First-principles data

| compound | space group | case | theory | remark | result |
|---|---|---|---|---|---|
| Zr2Ti2SnSb | I4mm | - | GGA-PBEsol | - | volume 20.1 Å³/atom |
| orthorhombic ordered Zn0.5Cd0.5Se0.25Te0.75 | Amm2 | - | r²SCAN | doubtful | mean electronic relative permittivity 7.544; long-wavelength refractive index (mean over directions) 2.747 |
| WMoSn | I4/mmm | - | HSE | - | bulk modulus 180 GPa |
| rhombohedral CsLuSeTe | R3m | - | PET-MAD-S 1.6 (machine-learned potential) | - | formation energy -1.76 eV/atom |
| monoclinic ordered Ga0.25Al0.5In0.25As0.5P0.25Sb0.25 | Pm | - | HSE | - | volume 25.1 Å³/atom |
| Bi2OS2 | P4/nmm | +4.5% shear strain between [001] and [100] | r2SCAN+D3(BJ)+SOC | - | energy relative to the unstrained cell 1.608 meV/atom; shear stress 0.588 GPa |
| SrGaN | P4/nmm | -3% uniaxial strain along [100] | r²SCAN | - | volume 18.4 Å³/atom |
| AgCuSn | I4mm | - | GGA-PBEsol | - | lowest optical phonon at the zone centre (negative if imaginary) 97.16 cm⁻¹ |
| cubic PdZn2 | Fm-3m | constrained to the PdAl2 lattice | GGA-PBEsol | - | density of states within about 0.2 eV of the Fermi level 0.313 states/eV per atom; mean Fermi velocity 10.84 10⁵ m/s |
| Cr2Mn3Al | P4/mmm | at 20 GPa | r²SCAN | without LO-TO splitting | highest zone-center phonon frequency 441 cm-1 |
| trigonal ordered ZnSe0.5Te0.5 | P3m1 | at a pressure of 0.5 GPa | PET-MAD-S 1.6+D3(BJ) (machine-learned potential) | - | volume 24.9 Å³/atom |
| cubic CuGaIr2 | Fm-3m | constrained to the Ir2CuAl lattice | HSE | - | calculated band gap 0.00 eV |
| TaNbIr4Al6 | I4/mmm | - | PBEsol+SOC | - | density of states within about 0.4 eV of the Fermi level 0.279 states/eV per atom |
| monoclinic ordered Sn0.5Ge0.5S0.25Se0.75 | Pm | - | r2SCANh+SOC | - | calculated band gap 1.20 eV |
| cubic AgInLiZn | F-43m | - | HSE12 | - | elastic constant C44 52.37 GPa; Poisson's ratio (Hill average) 0.347 |
| trigonal LiO2Tl | P3m1 | - | HSE | - | calculated smallest direct gap 2.259 eV |